## Nb5Mo (space group P4/mmm), (110) surface, 6.9 Å film
DFT (PBEsol) results
vacuum work function: 4.65 eV

## Ga2Al2As3Sb (space group Cm), Te substituting for Sb (site 2 of 2), 1 in 6
r2SCAN meta-GGA results
a-axis lattice constant: 7.115 Å
lattice constant b: 4.102 Å
lattice constant c: 26.91 Å
avg. dopant–NN distance (4 neighbors): 2.701 Å
per-atom volume change ΔV/V_0: 0.667 %

## Li12PtNi (space group P2/m, no. 10)
r2SCAN meta-GGA results
remark: doubtful: it includes the strain energy of another functional's geometry
formation energy per atom: -0.08 eV per atom

## Ir2Nb2Ca (space group I4/mmm, no. 139), neutral vacant niobium site, supercell size: 25 atoms
r2SCAN meta-GGA results
N(E) within ~0.4 eV of E_F: 0.541 states/eV per atom